Simulation summary

Al5N3PAs (Imm2) | rev-vdW-DF2 | D(E) averaged from about 0.2 eV below to about 0.2 eV above EF 0.041 states/eV per atom
AsBGa₃P₃ (Amm2, orthorhombic) | DFT (r2SCAN) (remark: doubtful) | orientationally averaged electronic relative permittivity εr,∞ 10.13 | mean long-wavelength refractive index 3.183
Na3LiH4 (Pm-3m) | DFT-PBEsol | electron effective mass 0.64 m_e
AlAs₃Ga₄N₂ (R3m, rhombohedral), biaxial ε∥ = +1%, (0001) plane | DFT-PBEsol | cell volume per atom 18 Å³ per atom
GaMn (P2₁3, cubic), 5 GPa | DFT (r2SCAN) (remark: without LO-TO splitting) | maximum zone-center phonon frequency (no LO-TO splitting) 273 cm-1
FeSSe (Pmn2₁, orthorhombic), strained +2.25% in shear between [010] and [001] | SOGGA | total energy per atom referenced to zero strain 3.377 meV atom⁻¹ | σ_shear 3.376 GPa
ordered Cs₀.₈K₀.₂H (R-3m, rhombohedral) | hybrid DFT (HSE06) | calculated band gap 3.3 eV
BaS₄W (I4₁/a, tetragonal) | hybrid DFT (HSE06) | calculated band gap 2.3 eV
BaLuAgSe3 (Cmcm) | PET-OMAD-S (machine-learned potential) | incompressibility 43 GPa
Cs3RbAs4H4 (P1), at 1 GPa | DFT (r2SCAN) | cell volume per atom 26 Å³ per atom
I₆IrLiRb₂ (P-3m1, trigonal) | DFT (LDA) | cell volume per atom 35 Å³ per atom
Ba₂HN₂ (C2/c, monoclinic) | AM05 | formation energy from the elements -0.8 eV/atom
AlInTe₃ (P2₁/m, monoclinic) | DFT-PBEsol | wavenumber of the lowest-lying optical phonon at the Brillouin zone centre (negative if imaginary) 19.66 cm-1
CdGe₂I₆ (C2/m, monoclinic) | mBJ | calculated smallest direct gap 2.732 eV
MgMn₂P₂ (P-3m1, trigonal) | LDA+U | D(E) averaged from about 0.2 eV below to about 0.2 eV above EF 0.838 states/eV per atom | degree of spin polarisation around EF -26.18 % | maximum local spin moment 0.779 Bohr magnetons
CuHfNi (I4mm, tetragonal) | DFT-PBEsol | incompressibility 165 GPa